- Au on Si's site near the interface of pseudomorphic Si0.75Ge0.25 on Si(001), 2.1 Å into the Si0.75Ge0.25 from interface 1, at a site bonded to 4 Si: HISS (remark: one site in one model; shallow levels aren't counted) equilibrium trap charge state with the Fermi level at E_v of Si0.75Ge0.25 1 e, charge state with the lowest formation energy for E_F at the CBM of Si0.75Ge0.25 -2 e
- V_Si near the interface of HfO2/SiO2 on Si0.75Ge0.25(001) strained to Si, 3.1 Å into the Si0.75Ge0.25 from interface 4, the lower (001) face of Si0.75Ge0.25 against SiO2, at a site bonded to 2 Ge + 2 Si: HISS (remark: one site in one model; shallow levels aren't counted; a nearby site is lower; a lower state of another sort isn't counted) equilibrium trap charge state with the Fermi level at E_v of Si0.75Ge0.25 1 e, charge state with the lowest formation energy for E_F at the CBM of Si0.75Ge0.25 -2 e
- single silicon vacancy near the boundary between SiO2 and (110) Si0.75Ge0.25 epitaxially strained to Si, 2.9 Å into the Si0.75Ge0.25 from interface 1, at a site bonded to 2 Ge + 2 Si: TASK (remark: one site in one model; shallow levels aren't counted; includes a wider rearrangement of the stack; its rebonding leaves an atom further out short of a bond) equilibrium trap charge state with the Fermi level at E_v of Si0.75Ge0.25 0.00 e, charge state with the lowest formation energy for E_F at the CBM of Si0.75Ge0.25 -2 e